First-principles data

With PBEsol ΔSCF on r²SCAN+rVV10 geometries, we obtain for an As atom (bonded to 3 H, and to Hf of the surface) of intact adsorbed AsH3 on monoclinic HfO$_2$(001) after fluorination, with 7.6 F atoms/nm² in bridge sites (adsorbate coverage of 0.95 per nm²) (remark: its lab check passed, but had no case like this; one of several forms of this termination; the surface is metastable, as it has a lower form; its calibration, in a metal, may not carry over) an As 3d5/2 binding energy (referenced to the vacuum level of the adsorbate-free surface, calibrated to one measured line) of 48.80 eV.

Calculations on a surface As atom (bonded to H and 3 In; 0.3 Å below the adsorbate-free surface's top heavy atom) beside the adsorbed product of the step N2H4 → NHNH2* + H* (N2H4 dissociates at a bond to H) on clean InAs(110) surface (adsorbate coverage of 0.64 per nm²) with HSE06 ΔSCF on r²SCAN+rVV10 geometries (remark: its lab check passed, but had no case like this; its calibration, in a metal, may not carry over; the product may have lower forms) yield an As 3d5/2 binding energy (referenced to the vacuum level of the adsorbate-free surface, calibrated to one measured line) of 46.03 eV.

With HSE06 ΔSCF on r²SCAN+rVV10 geometries, we obtain for a surface As atom (bonded to 3 Ga, and to F of the adsorbate; 0.4 Å below the adsorbate-free surface's top heavy atom) beside reacted XeF2 (split into Xe (with no bond to the surface), F (on Ga) and F (on As)) on clean GaAs(110) surface (adsorbate coverage of 0.74 per nm²) (remark: its lab check passed, but had no case like this; its calibration, in a metal, may not carry over; other products may be lower) an As 3d5/2 binding energy (referenced to the vacuum level of the adsorbate-free surface, calibrated to one measured line) of 47.13 eV.

Calculations on a surface As atom (bonded to Ga and 2 In, and to Si of the adsorbate; 0.4 Å below the adsorbate-free surface's top heavy atom) beside reacted SiH2I2 (split into H2ISi (on As) and I (on In)) on clean In$_{0.5}$Ga$_{0.5}$As(110) surface (adsorbate coverage of 0.69 per nm²) with HSE06 ΔSCF on r²SCAN+rVV10 geometries (remark: its lab check passed, but had no case like this; the alloy is an ordered stand-in; its calibration, in a metal, may not carry over; other products may be lower) yield an As 3d5/2 binding energy (referenced to the vacuum level of the adsorbate-free surface, calibrated to one measured line) of 46.07 eV.